Calculated properties

| Compound | Symmetry | System | Functional | Quadrupole coupling constant CQ(²⁷Al) [MHz] | ηQ | Spin-up minus spin-down electron count in the atom's Voronoi cell [electrons] | Spin-up minus spin-down s occupation in the atom's PAW sphere [electrons] | Spin-up minus spin-down p occupation in the atom's PAW sphere [electrons] | Integrated d spin density inside the atomic PAW sphere [electrons] |
|---|---|---|---|---|---|---|---|---|---|
| α-Al2O3 | R-3c | P on O's site, charge 0, spin 1/2, about C2 symmetry, nucleus: Al with 5 O at 1.78 to 2.12 Å and 1 P at 2.12 Å, 2.12 Å from the atom with the most spin, mean of 2 alike | hybrid DFT (HSE06) | -17.9 | 0.28 | 0.004 | -0.002 | -0.003 | 0.001 |